crystal  system  theory  remark  result
the reaction C2H2* → 2 CH* on Ru(0001) precovered with 3.9 O per nm²  1.02 nm² cell  harmonic transition-state theory on RPBE//rev-vdW-DF2  any barrier to entering the layer is left out  log10 γ (reaction probability per gas-phase collision with the surface, no blocking by the layer, 300 °C) 0.0
O impurity at the Sigma 11 (113) symmetric tilt boundary about [1-10] in fcc Cu  one solute per 0.85 nm² of boundary area  RPBE  only its sign in r2SCAN was checked against measurements  Rice-Wang ΔW_sep per solute, most favorable free-surface site on either side of the fracture (< 0 embrittling) -1.21 eV